DFT results

At the DFT-HSE06 level, a (100)-oriented surface of CoFeMn$_2$ [I4/mmm] (3.4 Å thick) (remark: doubtful: it includes the strain energy of another functional's geometry) shows a γ$_{surf}$ of 0.01 J/m2.
According to PET-OMat-S (machine-learned potential), a (100)-oriented surface of ordered Cd$_{0.2}$Zn$_{0.8}$S$_{0.4}$Se$_{0.6}$ [Imm2] (3.9 Å thick) has a γ$_{surf}$ of 0.25 J/m2.
According to DFT-r2SCAN, a (100)-oriented surface of Zn$_7$Cu$_2$La$_3$ [C2/m] (8.8 Å thick) has a γ$_{surf}$ of 0.98 J/m2.
According to DFT-HSE06, a (10$\bar{1}$0)-oriented surface of AlNi$_4$Hf$_2$Mg [P$\bar{3}$m1] (10.7 Å thick) (remark: doubtful: it includes the strain energy of another functional's geometry) has a γ$_{surf}$ of 2.33 J/m2.
At the DFT-HSE06 level, a (100)-oriented surface of Zn$_4$AgNi [C2/m] (8.6 Å thick) (remark: doubtful: it includes the strain energy of another functional's geometry) shows a γ$_{surf}$ of 0.93 J/m2.
At the DFT-r2SCAN level, a (010)-oriented surface of Sc$_5$SeS$_5$ [P$\bar{1}$] (5.5 Å thick) shows a γ$_{surf}$ of 1.64 J/m2.
According to optB88-vdW, a (11$\bar{2}$0)-oriented surface of Pd$_2$PtGe$_4$ [R$\bar{3}$m] (9.8 Å thick) (remark: doubtful: it includes the strain energy of another functional's geometry) has a γ$_{surf}$ of 1.04 J/m2.
According to DFT-PBEsol, a (0001)-oriented surface of D024 Ni$_3$Ti (10.3 Å thick) has a γ$_{surf}$ of 2.46 J/m2.
According to r2SCAN+D3(BJ), a (110)-oriented surface of AlRhRuSi [F$\bar{4}$3m] (6.2 Å thick) has a γ$_{surf}$ of 2.24 J/m2.
According to PET-OMat-S (machine-learned potential), the (10-10) surface of YIrBi [P-62m] (13.1 Å film) has a γ$_{surf}$ of 0.90 J/m2.
According to PBEsol+SOC, a (11$\bar{2}$0)-oriented surface of ErLiS$_2$ [R$\bar{3}$m] (3.9 Å thick) (remark: doubtful) has a γ$_{surf}$ of 0.78 J/m2.
According to DFT-r2SCAN, a (111)-oriented surface of L12 Al$_3$U (12.2 Å thick) (remark: not the ground state; doubtful) has a γ$_{surf}$ of 1.51 J/m2.
At the DFT-PBEsol level, a (100)-oriented surface of NbHfAlO$_6$ [P4$_2$nm] (4.7 Å thick) shows a γ$_{surf}$ of 1.13 J/m2.
According to DFT-HSE06, a (11$\bar{2}$0)-oriented surface of ZnCuTe$_2$ [P3m1] (8.3 Å thick) (remark: doubtful: it includes the strain energy of another functional's geometry) has a γ$_{surf}$ of 0.28 J/m2.
At the DFT-r2SCAN level, a (010)-oriented surface of Cu$_4$Ag$_3$ [Cm] (4.1 Å thick) shows a γ$_{surf}$ of 1.37 J/m2.
According to DFT-r2SCAN, a (100)-oriented surface of AlGaAg$_2$Y [P4/nmm] (4.1 Å thick) has a γ$_{surf}$ of 1.21 J/m2.